Calculations on Mg at the Al position in copper(I) tetrabromoaluminate (P-42c, #112) with DD-RSH-CAM (remark: further charges may be stable) yield a (0/−) CTL above the VBM of 2.84 eV and a (0/−) CTL below the CBM of 3.28 eV.

Calculations on Li at the Zn position in ZnSnSbAs (Cc, #9) with hybrid DFT (HSE06) yield a (0/−) CTL above the VBM of 0.01 eV and a (0/−) CTL below the CBM of 0.50 eV.

With DD-RSH-CAM, we obtain for N at the O position in Ruddlesden–Popper Nd2Ti2O5S2 (site 8g at 0 0.5 0.1) (remark: further charges may be stable; 4f levels left out) a (+/−) CTL above the VBM of 0.15 eV and a (+/−) CTL below the CBM of 2.60 eV.

Calculations on a S-on-Hg antisite in Mg3HgS4 (Pmn2_1, #31) with hybrid DFT (HSE06) yield a (3+/2+) CTL above the VBM of 0.03 eV, a (3+/2+) CTL below the CBM of 3.19 eV, a (2+/+) CTL above the VBM of 0.48 eV, a (2+/+) CTL below the CBM of 2.74 eV, a (+/0) CTL above the VBM of 0.86 eV and a (+/0) CTL below the CBM of 2.36 eV.

Calculations on an O monovacancy in BaNdGaO4 (P2_12_12_1, #19) (site 4a at 0.24 0.45 0.3) with r²SCAN with HSE06 band edges (remark: further charges may be stable; 4f levels left out) yield a (2+/0) CTL above the VBM of 3.19 eV and a (2+/0) CTL below the CBM of 2.28 eV.

Calculations on Cr at the Ga position in Ag2InGaS4 (I-4, #82) with r²SCAN with HSE06 band edges (remark: further charges may be stable) yield a (+/0) CTL above the VBM of 0.81 eV, a (+/0) CTL below the CBM of 1.02 eV, a (0/−) CTL above the VBM of 1.72 eV and a (0/−) CTL below the CBM of 0.11 eV.

With r²SCAN+rVV10 with HSE06 band edges, we obtain for the Se self-interstitial in olivine-type Ca2SiSe4 a (2+/+) CTL above the VBM of 0.34 eV, a (2+/+) CTL below the CBM of 3.12 eV, a (+/0) CTL above the VBM of 0.64 eV, a (+/0) CTL below the CBM of 2.82 eV, a (0/2−) CTL above the VBM of 2.25 eV and a (0/2−) CTL below the CBM of 1.21 eV.

With r²SCAN with HSE06 band edges, we obtain for Al at the Zn position in AgZn2GaO4 (I-42m, #121) (remark: further charges may be stable) a (+/0) CTL above the VBM of 1.62 eV and a (+/0) CTL below the CBM of 0.03 eV.

Calculations on a Rb monovacancy in rubidium disulfide (P-62m, #189) (site 3g at 0.64 0 0.5) with hybrid DFT (HSE06) (remark: further charges may be stable) yield a (0/−) CTL above the VBM of 0.65 eV and a (0/−) CTL below the CBM of 2.03 eV.

Calculations on Mg at the La position in LaTa3O9 (C2/m, #12) with DD-RSH-CAM yield a (+/0) CTL above the VBM of 1.44 eV, a (+/0) CTL below the CBM of 3.49 eV, a (0/−) CTL above the VBM of 1.85 eV and a (0/−) CTL below the CBM of 3.08 eV.

Calculations on a Se monovacancy in Zn4TeSe3 (P-43m, #215) with r²SCAN+rVV10 with HSE06 band edges yield a (2+/0) CTL above the VBM of 1.02 eV, a (2+/0) CTL below the CBM of 1.11 eV, a (0/2−) CTL above the VBM of 1.72 eV and a (0/2−) CTL below the CBM of 0.40 eV.

With hybrid DFT (HSE06), we obtain for Cl at the S position in germanium monosulfide (P2_1/m, #11) (remark: The perfect crystal gains by a distortion that a defect or a carrier set off in another calculation, so it is probably unstable at 0 K, and these numbers are for the undistorted form) a (+/0) CTL above the VBM of 0.47 eV and a (+/0) CTL below the CBM of 0.00 eV.

With DD-RSH-CAM, we obtain for Si at the As position in potassium hexafluoroarsenate (R-3m, #166) (remark: further charges may be stable) a (+/0) CTL above the VBM of 4.89 eV, a (+/0) CTL below the CBM of 8.32 eV, a (0/−) CTL above the VBM of 5.42 eV and a (0/−) CTL below the CBM of 7.80 eV.

With hybrid DFT (HSE06), we obtain for Li at the Zn position in Zn2WO4 (C2/c, #15) a (+/−) CTL above the VBM of 1.01 eV and a (+/−) CTL below the CBM of 0.86 eV.

With hybrid DFT (HSE06), we obtain for Ta at the Hf position in HZO (Pc, #7) (an ordered alloy) (remark: some electrons of Ta_Hf(-3) may be the host's own; some electrons of Ta_Hf(-4) may be the host's own) a (3−/4−) CTL above the VBM of 5.43 eV and a (3−/4−) CTL below the CBM of 0.15 eV.

With r²SCAN+rVV10 with HSE06 band edges, we obtain for a Sc monovacancy in YScSe3 (C2/m, #12) (site 2d at 0 0.5 0.5) (remark: further charges may be stable) a (+/2−) CTL above the VBM of 0.20 eV, a (+/2−) CTL below the CBM of 1.24 eV, a (2−/3−) CTL above the VBM of 0.30 eV and a (2−/3−) CTL below the CBM of 1.14 eV.

Calculations on F at the O position in brownmillerite barium indate (site 8c at 0.01 0.75 0.25) with hybrid DFT (HSE06) (remark: further charges may be stable) yield a (+/0) CTL above the VBM of 2.17 eV and a (+/0) CTL below the CBM of 0.02 eV.

Calculations on the O self-interstitial in delafossite copper(I) aluminate (R-3m, #166) with hybrid DFT (HSE06) yield a (+/0) CTL above the VBM of 0.84 eV, a (+/0) CTL below the CBM of 2.64 eV, a (0/−) CTL above the VBM of 1.91 eV, a (0/−) CTL below the CBM of 1.58 eV, a (−/2−) CTL above the VBM of 2.41 eV and a (−/2−) CTL below the CBM of 1.08 eV.

With DD-RSH-CAM, we obtain for a N-on-In antisite in InAl7N8 (Cm, #8) a (2+/+) CTL above the VBM of 1.66 eV, a (2+/+) CTL below the CBM of 3.62 eV, a (+/0) CTL above the VBM of 2.98 eV and a (+/0) CTL below the CBM of 2.30 eV.

With hybrid DFT (HSE06), we obtain for interstitial H in Sn3F8 (P21/c) a (+/−) CTL above the VBM of 2.60 eV and a (+/−) CTL below the CBM of 1.90 eV.

With r²SCAN with HSE06 band edges, we obtain for the H interstitial in BaRh2Si9 (C2/c, #15) a (+/0) CTL above the VBM of 0.33 eV and a (+/0) CTL below the CBM of 0.01 eV.

With r²SCAN+rVV10 with HSE06 band edges, we obtain for F at the S position in CsCuS4 (P2_12_12_1, #19) (site 4a at 0.18 0.9 0.1) a (+/0) CTL above the VBM of 0.55 eV, a (+/0) CTL below the CBM of 2.30 eV, a (0/−) CTL above the VBM of 1.36 eV and a (0/−) CTL below the CBM of 1.49 eV.

Calculations on the Be self-interstitial in BeSeO3·H2O (P2_12_12_1, #19) with r²SCAN with HSE06 band edges yield a (2+/+) CTL above the VBM of 2.49 eV, a (2+/+) CTL below the CBM of 4.09 eV, a (+/0) CTL above the VBM of 2.88 eV, a (+/0) CTL below the CBM of 3.69 eV, a (0/−) CTL above the VBM of 4.21 eV and a (0/−) CTL below the CBM of 2.37 eV.

Calculations on vanadium at the Ta position in Sr2TaN3 (C2/c, #15) with hybrid DFT (HSE06) yield a (4+/3+) CTL above the VBM of 0.07 eV, a (4+/3+) CTL below the CBM of 3.45 eV, a (3+/0) CTL above the VBM of 0.17 eV, a (3+/0) CTL below the CBM of 3.34 eV, a (0/−) CTL above the VBM of 2.86 eV and a (0/−) CTL below the CBM of 0.65 eV.